## Br6GaLiU in P-31c
r²SCAN+U results
average Li Bader charge: 0.92 e
average Ga Bader charge: 0.73 e
average U Bader charge: 2.27 e
average Br Bader charge: -0.65 e

## Ag2BiO6Te in R-3
DFT (r2SCAN) results
average Ag Bader charge: 0.76 e
average Bi Bader charge: 2.19 e
average Te Bader charge: 3.37 e
average O Bader charge: -1.18 e

## CaCoF6 in R-3
r²SCAN+U results
average Ca Bader charge: 1.73 e
average Co Bader charge: 2.03 e
average F Bader charge: -0.63 e

## Cr4HfTa in F-43m
DFT (r2SCAN) results
average Hf Bader charge: 1.36 e
average Ta Bader charge: 0.54 e
average Cr Bader charge: -0.47 e

## At2CuO6 in P21
r²SCAN+U results
average Cu Bader charge: 1.29 e
average At Bader charge: 2.77 e
average O Bader charge: -1.14 e

## Sc12Fe6Ga in Im-3
DFT (r2SCAN) results
average Sc Bader charge: 1.19 e
average Fe Bader charge: -1.89 e
average Ga Bader charge: -2.62 e

## CrF5K2 in Pnma
r²SCAN+U results
average K Bader charge: 0.90 e
average Cr Bader charge: 2.04 e
average F Bader charge: -0.77 e

## Co2NiO6Rh in R3
r²SCAN+U results
average Ni Bader charge: 1.39 e
average Co Bader charge: 1.50 e
average Rh Bader charge: 1.68 e
average O Bader charge: -1.01 e

## Ni3As2 in Ibam
DFT (r2SCAN) results
average Ni Bader charge: 0.10 e
average As Bader charge: -0.14 e

## Co2O24P6V3W in P1
r²SCAN+U results
average Co Bader charge: 1.52 e
average V Bader charge: 2.08 e
average W Bader charge: 2.99 e
average P Bader charge: 3.90 e
average O Bader charge: -1.49 e

## ScTiW2C3 in Cm
DFT (r2SCAN) results
average Sc Bader charge: 1.65 e
average Ti Bader charge: 1.68 e
average W Bader charge: 1.01 e
average C Bader charge: -1.78 e

## Ba2BrCl3 in P-4m2
r²SCAN+rVV10 results
average Ba Bader charge: 1.62 e
average Br Bader charge: -0.77 e
average Cl Bader charge: -0.82 e

## RuSiY in Pnma
DFT (r2SCAN) results
average Y Bader charge: 1.63 e
average Ru Bader charge: -1.27 e
average Si Bader charge: -0.35 e

## CeP2 in P21/c
DFT (r2SCAN) results
average Ce Bader charge: 1.63 e
average P Bader charge: -0.81 e

## Ba2CuIrN in P4/mmm
r²SCAN+rVV10 results
average Ba Bader charge: 1.22 e
average Ir Bader charge: -0.34 e
average Cu Bader charge: -0.82 e
average N Bader charge: -1.29 e

## CuSeS in Pmn21
DFT (r2SCAN) results
average Cu Bader charge: 0.61 e
average Se Bader charge: -0.11 e
average S Bader charge: -0.50 e